Calculated properties

* monoclinic hafnia in P2_1/c, monoclinic, C–Si complex (C_{O}–Si_{Hf}), on O bonded to 4 Hf at 2.20 Å on average, magnetization 0 μB per cell at charge +2 and 1 μB per cell at charge +1, not the lowest-energy form at charge +2: DD-r²SCAN (remark: it has rearranged away from the named sites; one charge is never the lowest (negative U); the host also self-traps holes; such values missed their lab check) emission width at 0 K (hole capture at charge +1) 0.55 eV
* sapphire (aluminum oxide), C incorporated on the O sublattice (C_{O}), total spin moment of 1 μB in the -1 charge state and 0 μB in the -2 charge state, with a metastable structure in the -1 charge state: HSE06 (remark: such values missed their lab check) emission width at 0 K (electron capture at charge -1) 0.76 eV, emission width at 0 K (hole capture at charge -2) 0.74 eV
* 3C-silicon carbide, Mg incorporated on the Si sublattice (Mg_{Si}), M_tot = 2 μ_B at q = 0, M_tot = 1 μ_B at q = -1: HSE06 (remark: such values missed their lab check) emission width at 0 K (electron capture at charge 0) 0.42 eV, emission width at 0 K (hole capture at charge -1) 0.34 eV
* aluminum nitride, Ga–vacancy complex (Ga_{Al}–V_{N}), total spin moment of 0 μB in the -1 charge state and 1 μB in the -2 charge state, with a metastable structure in the -1 charge state: HSE06 (remark: a lower electronic state was found; such values missed their lab check) emission width at 0 K (hole capture at charge -2) 0.47 eV